MoCuPt (I4mm) was studied in DFT (PBEsol), where its density of states within about 0.2 eV of the Fermi level equals 0.502 states/eV per atom, its mean Fermi velocity equals 4.956 10⁵ m/s, its shear modulus (Hill average) equals 116.6 GPa, its Young's modulus (Hill average) equals 302.2 GPa, its elastic constant C11 equals 441.5 GPa and its elastic constant C12 equals 131.0 GPa.

V₃Mo₂ (R3̄m) (at 3 gigapascals) was studied in DFT (PBEsol), where its density of states within about 0.2 eV of the Fermi level equals 0.840 states/eV per atom.

Within SCAN, LaN (P6₃/mmc) (with the lattice vectors of YN) is found to have a density of states within about 0.2 eV of the Fermi level of 0.202 states/eV per atom and a mean Fermi velocity of 3.617 10⁵ m/s.

ordered Ti₀.₇₅Zr₀.₂₅C (P6̄m2) was studied in DFT (PBEsol), where its density of states within about 0.2 eV of the Fermi level equals 0.133 states/eV per atom.

Within BEEF-vdW, TiPdAuIn (F4̄3m) (with the lattice vectors of TiPdCuIn) is found to have a density of states within about 0.2 eV of the Fermi level of 0.581 states/eV per atom and a mean Fermi velocity of 4.084 10⁵ m/s.

Within MVS, Ti₃InN (Cmmm) is found to have a density of states within about 0.2 eV of the Fermi level of 0.686 states/eV per atom.

Within r2SCAN meta-GGA, PdAuO2 (R-3m) is found to have a density of states within about 0.2 eV of the Fermi level of 0.589 states/eV per atom, a mean Fermi velocity of 3.843 10⁵ m/s, a Drude plasma energy (mean over directions) of 4.525 eV, a Drude plasma energy (in the basal plane) of 5.078 eV, a Drude plasma energy (along c) of 3.138 eV and a resistivity times mean free path, ρλ (mean over directions) of 11.81 10⁻¹⁶ Ω m².

Within rMS-RPBEl, InGa₂PSb₂ (P3m1) (at 6 gigapascals) is found to have a density of states within about 0.2 eV of the Fermi level of 0.078 states/eV per atom.

Within DFT (PBEsol), AlCo₂Ni (P4/mmm) is found to have a density of states within about 0.2 eV of the Fermi level of 1.220 states/eV per atom, a mean Fermi velocity of 1.838 10⁵ m/s, a spin polarisation near the Fermi level of -73.18 % and a largest spin moment on one atom of 1.333 μB.

YAu5As (P4/mmm) was studied in revTPSS, where its density of states within about 0.2 eV of the Fermi level equals 0.427 states/eV per atom.

Hf3ZrN4 (Pmm2) (on the lattice of Hf3TiN4) was studied in WC, where its density of states within about 0.2 eV of the Fermi level equals 0.256 states/eV per atom.

ZrV₃P₂ (I4mm) was studied in DFT-LDA, where its density of states within about 0.2 eV of the Fermi level equals 0.857 states/eV per atom.

ScPdAg₄ (F4̄3m) was studied in r2SCAN+SOC, where its density of states within about 0.2 eV of the Fermi level equals 0.688 states/eV per atom.

Within DFT (PBEsol), NiCuBi2 (P-3m1) is found to have a density of states within about 0.2 eV of the Fermi level of 0.423 states/eV per atom, a mean Fermi velocity of 7.049 10⁵ m/s, a shear modulus (Hill average) of 36.78 GPa, a Young's modulus (Hill average) of 97.48 GPa, an elastic constant C11 of 137.2 GPa and an elastic constant C12 of 75.60 GPa.

SrCo₂Sn₂ (I4/mmm) was studied in DFT (PBEsol), where its density of states within about 0.2 eV of the Fermi level equals 0.749 states/eV per atom.

Ti₂ZrS₅Se (P3m1) was studied in rVV10, where its density of states within about 0.2 eV of the Fermi level equals 0.171 states/eV per atom.

B2 VRu (Pm3̄m) was studied in HSE06 hybrid DFT, where its density of states within about 0.2 eV of the Fermi level equals 1.171 states/eV per atom and its mean Fermi velocity equals 4.053 10⁵ m/s.

Within rSCAN, YV2Ge2 (I4/mmm) is found to have a density of states within about 0.2 eV of the Fermi level of 0.358 states/eV per atom.

Within LDA (VWN), BaPdO₃ (Pm3̄m) is found to have a density of states within about 0.2 eV of the Fermi level of 1.151 states/eV per atom.

PbSi₂CGe₂ (Imm2) (with the lattice vectors of SnSi₂CGe₂) was studied in HSE06 hybrid DFT, where its density of states within about 0.2 eV of the Fermi level equals 0.184 states/eV per atom.

Within HSE06 hybrid DFT, Sc₂IrCu (Fm3̄m) (+2.4% biaxial strain parallel to (110), zero out-of-plane strain) is found to have a density of states within about 0.2 eV of the Fermi level of 0.469 states/eV per atom, a mean Fermi velocity of 5.558 10⁵ m/s, an energy relative to the unstrained cell of 16.97 meV/atom and a mean in-plane stress, positive in tension of 6.288 GPa.

Within LDA (VWN), TiRh₂ (Cmmm) (+1% biaxial strain parallel to (001), zero out-of-plane strain) is found to have a density of states within about 0.2 eV of the Fermi level of 0.723 states/eV per atom.

Within r2SCAN+rVV10, Au₃AgZn₂ (P4/mmm) (with the lattice vectors of Au₃AgCu₂) is found to have a density of states within about 0.2 eV of the Fermi level of 0.275 states/eV per atom.

Within HSE06 hybrid DFT, CoNiZnSn (F4̄3m) is found to have a density of states within about 0.2 eV of the Fermi level of 0.222 states/eV per atom, a spin polarisation near the Fermi level of -3.74 % and a largest spin moment on one atom of 1.776 μB.